* BaSrTl2I6 (No. 146), neutral Sr on the Tl site (Sr_Tl) (site 2 of 2), pure-element reservoirs, 30-atom supercell: r2SCAN+D3(BJ)-ATM (remark: doubtful: it includes the strain energy of another functional's geometry) defect formation energy -1.37 eV
* Ca3Pt4Ga4 (No. 121), neutral Ca vacancy (V_Ca) (site 2 of 2), pure-element reservoirs, 33-atom supercell: LAK (remark: doubtful: it includes the strain energy of another functional's geometry) defect formation energy 1.87 eV
* K2NaSbO4 (I-4), neutral Sb vacancy, 32-atom cell, from the pure elements: PBEsol defect formation energy 11.06 eV
* K3BP2 (No. 15), neutral B vacancy (V_B), pure-element reservoirs, 24-atom supercell: PBEsol defect formation energy 0.99 eV